Simulation summary

With r²SCAN+rVV10, we obtain for Sr6Br7Cl5 (Amm2) a m_h* (∥ b) of 2.7 mₑ and a c-axis hole mass m_h,c of 6.3 mₑ.
Calculations on Mn3Sn(PO4)4 (Pm) with r²SCAN+U yield a m_h* (∥ b) of 1.4 mₑ and a c-axis hole mass m_h,c of 15 mₑ.
With r2SCAN, we obtain for BaSO4 (P2_1/c) a m* of holes at 8° from the normal to (001) of 6.0 mₑ, a m_h* (∥ b) of 16 mₑ and a hole band mass in a direction inclined at 8° to [100] of 22 mₑ.
Calculations on Mg3Ga2Cr12Se24 (I-4m2) with r2SCAN yield a m_h* (ab plane) of 3.3 mₑ and a c-axis hole mass m_h,c of 37 mₑ.